DFT results

| formula | space group | method | result |
|---|---|---|---|
| SrPdPt2Ga2 | P-3m1 | r2SCAN | Pd-site V_zz 0.35 ×10²¹ V/m² |
| SrLaAuSe3 | Cmcm | r2SCAN+rVV10 | Au-site V_zz 9.75 ×10²¹ V/m²; EFG asymmetry parameter η at the Au site 0.97; magnitude of C_Q(Au) 129 MHz; frequency of the uppermost Au NQR line 73.9 MHz |
| Ca8MgPt2 | C2/m | r2SCAN | Pt-site V_zz -4.69 ×10²¹ V/m²; EFG asymmetry parameter η at the Pt site 0.21 |
| SrPtBi3 | Pmn2_1 | r2SCAN+rVV10 | Pt-site V_zz -6.35 ×10²¹ V/m²; EFG asymmetry parameter η at the Pt site 0.53 |
| Zr3Ni2AuZn3 | P-62m | r2SCAN | Au-site V_zz 16.8 ×10²¹ V/m²; EFG asymmetry parameter η at the Au site 0.00; magnitude of C_Q(Au) 222 MHz; frequency of the uppermost Au NQR line 111 MHz |
| SrIrZnGa2 | P4/mmm | r2SCAN | Ir-site V_zz 0.83 ×10²¹ V/m²; EFG asymmetry parameter η at the Ir site 0.00 |
| Y10Si6B | P-31m | r2SCAN | B-site V_zz -0.11 ×10²¹ V/m²; EFG asymmetry parameter η at the B site 0.00; magnitude of C_Q(B) 0.110 MHz; frequency of the uppermost B NQR line 0.055 MHz |
| Cs3HgSn4 | Pmmn | r2SCAN | Hg-site V_zz -32.3 ×10²¹ V/m²; EFG asymmetry parameter η at the Hg site 0.72; magnitude of C_Q(Hg) 303 MHz; frequency of the uppermost Hg NQR line 164 MHz |
| Ru5Pt | Amm2 | r2SCAN | Pt-site V_zz 2.94 ×10²¹ V/m²; EFG asymmetry parameter η at the Pt site 0.29 |
| Mo2Ni5Ir2 | P-1 | r2SCAN | Ir-site V_zz -5.81 ×10²¹ V/m²; EFG asymmetry parameter η at the Ir site 0.73 |
| HgInSeI | P3m1 | r2SCAN+rVV10 | Hg-site V_zz -28.5 ×10²¹ V/m²; EFG asymmetry parameter η at the Hg site 0.00; magnitude of C_Q(Hg) 267 MHz; frequency of the uppermost Hg NQR line 133 MHz |
| HgVBr3 | P-1 | r2SCAN+U+rVV10 | Hg-site V_zz -1.11 ×10²¹ V/m²; EFG asymmetry parameter η at the Hg site 0.50; magnitude of C_Q(Hg) 10.4 MHz; frequency of the uppermost Hg NQR line 5.42 MHz |
| Ba2AuZn2 | C2/m | r2SCAN | Au-site V_zz 27.9 ×10²¹ V/m²; EFG asymmetry parameter η at the Au site 0.20; magnitude of C_Q(Au) 369 MHz; frequency of the uppermost Au NQR line 186 MHz |
| Zr3Au2Zn | P4/mmm | r2SCAN | Au-site V_zz -11.1 ×10²¹ V/m²; EFG asymmetry parameter η at the Au site 0.00; magnitude of C_Q(Au) 147 MHz; frequency of the uppermost Au NQR line 73.6 MHz |
| Ti3Pt4Si4 | Immm | r2SCAN | Pt-site V_zz -9.46 ×10²¹ V/m²; EFG asymmetry parameter η at the Pt site 0.31 |
| Sc2PtAu6 | C2/m | r2SCAN | Pt-site V_zz -20.5 ×10²¹ V/m²; EFG asymmetry parameter η at the Pt site 0.61 |